First-principles data

We ran DFT (r2SCAN) on rhombohedral AuTi₂C (#166) and found that its ε2 at 0.5 eV excluding the intraband (Drude) term is 56, its ε2 at 0.75 eV excluding the intraband (Drude) term is 77, its ε2 at 1 eV excluding the intraband (Drude) term is 44, its ε2 at 1.25 eV excluding the intraband (Drude) term is 29, its ε2 at 1.5 eV excluding the intraband (Drude) term is 20 and its ε2 at 2 eV excluding the intraband (Drude) term is 9.3. We ran DFT (r2SCAN) on Li2MgSi (P-43m) and found that its compression modulus is 47 GPa. When Ba2Sb2O5 (P21/c) is calculated with DFT (r2SCAN), the E_f is -2.2 eV/atom. When monoclinic KMnCO₇P (#4) is calculated with r²SCAN+U, the NN C–O separation is 1.22 Å, the NN P–O separation is 1.52 Å, the NN Mn–O separation is 1.87 Å and the NN K–O separation is 2.79 Å. When trigonal TbGdRb₂S₄ (#164) is calculated with r²SCAN+rVV10, the M_tot (excl. Tb 4f) is 0.00 μB per formula unit. When rhombohedral PdYbF₆ (#148) is calculated with DFT (r2SCAN), the hole effective mass in the ab plane is 3.6 mₑ and the hole effective mass along [001] is 2.8 mₑ. We ran DFT (r2SCAN) on tetragonal Rh₂TaY (#123) and found that its ε2 at 0.5 eV excluding the intraband (Drude) term is 47, its ε2 at 0.75 eV excluding the intraband (Drude) term is 33, its ε2 at 1 eV excluding the intraband (Drude) term is 31, its ε2 at 1.25 eV excluding the intraband (Drude) term is 23, its ε2 at 1.5 eV excluding the intraband (Drude) term is 18 and its ε2 at 2 eV excluding the intraband (Drude) term is 21. We ran r²SCAN+U shifted to the HSE06 gap on rhombohedral HfNiTl₂O₆ (#146) and found that its refractive index at 589 nm (E ⊥ c) is 2.60 and its nc(589 nm) is 2.38. When orthorhombic In₄PdIrSr₂ (#38) is calculated with DFT (r2SCAN), the 11 component of the elastic stiffness tensor in Voigt notation is 93.9 GPa, the 12 component of the elastic stiffness tensor in Voigt notation is 65.8 GPa, the 13 component of the elastic stiffness tensor in Voigt notation is 31.2 GPa, the 22 component of the elastic stiffness tensor in Voigt notation is 108 GPa, the 23 component of the elastic stiffness tensor in Voigt notation is 37.9 GPa and the 33 component of the elastic stiffness tensor in Voigt notation is 65.9 GPa. When monoclinic PdNa₂H₂F₈ (#12) is calculated with hybrid DFT (HSE06), the calculated band gap is 4.3 eV. We ran r²SCAN+U on orthorhombic MoSrCsF₆ (#74) and found that its atomic volume is 19 A^3/atom. When monoclinic YSbO₄ (#15) is calculated with r²SCAN shifted to the HSE06 gap, the n (E ∥ b, λ = 589 nm) is 1.97, the refractive index at 589 nm at 61° to the c axis is 1.97 and the refractive index at 589 nm in a direction 22° from the a axis is 2.02. We ran r²SCAN+rVV10 shifted to the HSE06 gap on triclinic CeAg₂RbCl₈ (#2) and found that its refractive index at 589 nm in a direction 28° from the a axis is 1.03, its refractive index at 589 nm at 50° to the c axis is 1.92 and its 589 nm refractive index along an indicatrix axis inclined at 12° to b is 2.12. When trigonal Sn₂Ti₃ScC₂ (#156) is calculated with DFT (r2SCAN), the intraband plasma frequency is 3.96 eV, the square root of the mean-square Fermi velocity is 4.98 ×10⁵ m/s, the product of electrical resistivity ρ and carrier mean free path λ is 16.6 ×10⁻¹⁶ Ω m², the lowest plasma frequency ωp is 2.51 eV, the ωp,max is 4.51 eV and the ρλ product along the best axis is 13.2 ×10⁻¹⁶ Ω m². When orthorhombic LiNaB₄O₇ (#43) is calculated with r²SCAN shifted to the HSE06 gap, the direct absorption edge (α = 1 μm⁻¹) is 8.29 eV, the calculated absorption threshold measured from the band-gap energy is 0.42 eV, the direct absorption edge (α = 10 μm⁻¹) is 9.18 eV, the absorption coefficient at 589 nm from direct transitions is 0.00 per μm and the ideal PCE at 0.5 μm absorber thickness (direct transitions only) is 0.0 %. We ran DFT (r2SCAN) on Pd2CuAu3In3 (P-62m) and found that its NN Cu–Au separation is 2.63 Å, its NN Pd–Au separation is 2.81 Å and its NN Pd–In separation is 2.86 Å. When trigonal Nd₂O₂S (#164) is calculated with DFT (r2SCAN) (remark: 4f levels left out), the bandgap pressure coefficient αP is 19.4 meV/GPa, the calculated hydrostatic deformation potential of the gap (dE_g/dlnV) is -2.23 eV, the calculated direct-gap volume deformation potential aV is -3.47 eV and the bulk modulus of elasticity is 115 GPa. We ran DFT (r2SCAN) on rocksalt VC (#225) and found that its compression modulus is 323 GPa. When rhombohedral ZrAg₃Br₈ (#166) is calculated with r²SCAN+rVV10, the E_f is -0.9 eV/atom. We ran DFT (r2SCAN) on Mg3Pd3Au2 (Pmmm) and found that its real relative permittivity (n² − k²) at 633 nm is -11 and its ε2 at 633 nm is 15. We ran DFT (r2SCAN) on tetragonal GaPd₂Ba₅ (#140) and found that its E_f is -0.4 eV/atom. We ran DFT (r2SCAN) on trigonal CaTlIO₆ (#163) and found that its principal EFG component Vzz at the Tl site is 19.3 ×10²¹ V/m², its quadrupole asymmetry parameter for thallium is 0.00, its principal EFG component Vzz at the Ca site is 0.31 ×10²¹ V/m², its quadrupole asymmetry parameter for calcium is 0.00, its Ca quadrupolar coupling constant CQ (absolute value) is 0.309 MHz and its highest Ca NQR frequency is 0.066 MHz. When orthorhombic AuTm₂ (#62) is calculated with DFT (r2SCAN), the NN Tm–Au separation is 2.83 Å. We ran DFT (r2SCAN) on orthorhombic InAu₂Ni₂ (#74) and found that its mean Bader basin volume V_Bader of Ni is 11.6 Å³, its mean Bader basin volume V_Bader of Au is 19.7 Å³ and its mean Bader basin volume V_Bader of In is 15.8 Å³.